Calculated properties

Calculations on Co5Pt6Cu [Cmmm] with EAM (force field) yield a bulk modulus of 229 GPa.
Calculations on neutral Vac_S (next to 4 Ni) in Ni₆AgS₈ [R3̄, rhombohedral] (vs. pure elements, 30 atoms/cell) with MACE-MPA-0 (machine-learned potential) yield a formation energy of 0.64 eV.
Calculations on O_N in Al₃NP₂ [Imm2, orthorhombic] (on 1 of 9 sublattice sites) with r²SCAN+D3(BJ) yield a substitution energy of -1.68 eV.
With DFT-PBEsol, we obtain for Rb₂MgCl₂I₂ [I4/mmm, tetragonal] a formation energy of -1.77 eV per atom.
Calculations on neutral Sbᵢ in InSbCl₆ [P312, trigonal] (24-atom supercell) with r²SCAN+D3(BJ) yield a largest shift of a host atom of 1.786 Å.
With r²SCAN+D3(BJ), we obtain for Hf₂Zr₂Se₄Te₃S [Cm, monoclinic] a density of states within about 0.4 eV of the Fermi level of 0.169 states/eV per atom.
Calculations on the (110) facet of tetrataenite (NiFe) (3.5-Å-thick slab) with EAM (force field) yield a surface energy of 1.72 J/m².
Calculations on the (110) facet of HfZr₃VN₅ [I4mm, tetragonal] (4.5-Å-thick slab) with hybrid DFT (HSE06) (remark: not the ground state) yield a magnetic moment of 0.23 μB per atom.
With HISS+SOC, we obtain for the (100) facet of BaAgBi [P4/nmm, tetragonal] (5.0-Å-thick slab) an ionization energy of 2.66 eV.
With HISS, we obtain for Pt substituting for Ga in D019 Fe3Ga [P63/mmc] (1 in 6) a density of states within about 0.4 eV of the Fermi level of 0.298 states/eV per atom, a spin polarisation near the Fermi level of -34.80 %, a net spin moment of the cell of 51.39 μB and a largest spin moment on one atom of 3.090 μB.
Calculations on the (001) facet of cadmium diarsenide (CdAs₂) [P2₁/c, monoclinic] (8.2-Å-thick slab) with hybrid DFT (HSE06) yield a calculated smallest direct gap of 1.054 eV.
With hybrid DFT (HSE06), we obtain for the (100) facet of YMoO₃ [Pnma, orthorhombic] (11.8-Å-thick slab) (remark: not the ground state) a mean distance to the nearest neighbour of 2.086 Å, a distance between the film's outermost nuclei of 10.35 Å and a shortest distance between two atoms of 1.979 Å.